low-cristobalite SiO₂(101) carrying 4.9 single (Q³) SiOH groups per 100 Å², reaction O-H* + Ti(C5Me5)(OMe)3 → O-Ti(C5Me5)(OMe)2* + MeOH (first ligand exchange), 1.63 nm² cell by transition-state theory on HSE06-D3(BJ)//r²SCAN+rVV10 with a ωB97M-V cluster correction (remark: r2SCAN+rVV10 missed its lab check on barriers) => log10 of the rate constant of crossing the barrier in s⁻¹ (from the adsorbed state, 100 °C) 8.5, log10 of the rate constant of crossing the barrier in s⁻¹ (from the adsorbed state, 200 °C) 9.4, log10 of the rate constant of crossing the barrier in s⁻¹ (from the adsorbed state, 300 °C) 10.0, log10 of the rate constant of crossing the barrier in s⁻¹ (from the adsorbed state, 400 °C) 10.4